r2SCAN+rVV10 predicts that Tm-doped tetragonal (P42/nmc) ZrO2 with Tm on 18.8% of cation sites and compensating vacancies on 4.69% of O sites (0 GPa, Zr26Tm6O61 quasirandom supercell, single configuration) (remark: nearer to cubic than to tetragonal) has a mean Born dynamical charge of Tm of 3.95 e, a mean Born dynamical charge of Zr of 5.35 e and a mean Born dynamical charge of O of -2.67 e.

r2SCAN+rVV10 predicts that one Ni atom on suspended single-layer 1H-MoTe2 with one O substituting for Te on the upper side (remark: this method missed its lab check) has an E_b at the lowest-energy site, relative to the free atom (positive = bound) of 3.41 eV, a transition-state energy for penetration relative to the free atom of -2.58 eV, a most favourable site energy per Ni atom relative to bulk Ni of 1.44 eV and an energy of the penetration transition state referenced to bulk Ni of 2.26 eV.